Calculated properties

Task: estimate the full matrix elements in PBEsol, on HSE06's bands result for tetragonal ordered ZnTe0.5Se0.5 (P-4m2, no. 115).
Answer: electron mobility from full matrix elements 920 cm²/(V s)

Task: estimate the r²SCAN+D4 result for HIO3 (P212121).
Answer: formation energy -0.51 eV per atom
Experimentally, it has a formation enthalpy of -230.1 kJ/mol, or -0.477 eV/atom (single crystal, 298 K).

Q: What does r²SCAN give for hexagonal PtPd2LiB (P-62m, no. 189)?
A: The formation energy is -0.45 eV per atom.

Q: What does r²SCAN give for La2Ni4ZnGe3 (P-4m2)?
A: The formation energy is -0.64 eV per atom.

Q: What does HSE06 give for tetragonal ordered Mg0.2Zn0.8Te (I-4, no. 82)?
A: The computed least direct gap is 2.50 eV.

Task: estimate the DD-r²SCANH with spin-orbit coupling result for AgInSnSe4 (I-4).
Answer: excess of the least direct gap over the band gap by DD-r2SCANH 0.00 eV

Task: estimate the r²SCAN+U result for orthorhombic Al2Ga2Sb2O9 (Pbam, no. 55).
Answer: computed least direct gap 3.54 eV

Task: estimate the r²SCAN result for cubic Cr4FeMgO8 (F-43m, no. 216).
Answer: strength of the strongest infrared line 2964 km/mol per formula unit, strength per volume of all the infrared lines 80.88 km/mol per Å³, share of the strongest infrared line in the strength of all 25 % and highest vibration at Γ, without the longitudinal shift 670 cm⁻¹